First-principles data

MoO2Cl2* + SiCl3* -> MoO2Cl* + SiCl4* on Si-terminated tetragonal MoSi2 (112) by RPBE//rev-vdW-DF2 (remark: further bonds break past the saddle) => barrier height from the separately adsorbed reactants 2.06 eV
gaseous CH3CH2CH2CH3 by PBE0-D3(BJ) => smallest C-H internuclear separation 1.090 Å, longest C-H bond length 1.10 Å, C-C distance 1.52 Å